Calculated properties

DFT-r2SCAN run on β-lead orthovanadate finished: electron band mass = 2.70 m0